DFT results

We ran HSE06 on KCoO2 in No. 129 and found that its largest atom-resolved magnetic moment is 2.76 μ_B, its saturation magnetisation μ_0M_s is 0.00 T and its E(lowest non-FM order) − E(FM) is -100 meV per magnetic atom. When LaMoN3 in C2/c is calculated with r²SCAN, the E_form is -1.1 eV atom⁻¹. We ran r²SCAN on Ti3Pt4 in No. 148 and found that its mean atomic volume is 16 Å3/atom. We ran r2SCAN+U on NiPoF6 in I4/m and found that its largest atom-resolved magnetic moment is 1.75 μ_B, its saturation magnetisation μ_0M_s is 0.00 T and its E(lowest non-FM order) − E(FM) is -5.6 meV per magnetic atom. When Ca6Lu3Ir in No. 194 is calculated with r²SCAN, the largest atom-resolved magnetic moment is 0.17 μ_B, the saturation magnetisation μ_0M_s is 0.06 T, the absolute spin polarisation at the Fermi level is 28 % and the E(lowest non-FM order) − E(FM) is 21 meV per magnetic atom. When LiBaInP2 in No. 119 is calculated with HSEsol, the calculated direct band gap is 1.10 eV, the volumetric mass density is 4.74 g/cm^3 and the energy relative to the most stable decomposition products is -34 meV/atom. We ran r2SCAN+rVV10 on NaFe2F6 in No. 8 and found that its mean atomic volume is 13 Å3/atom. When InGa3O3N2 in No. 186 is calculated with r²SCAN, the shear modulus is 89 GPa and the Young's modulus E is 230 GPa.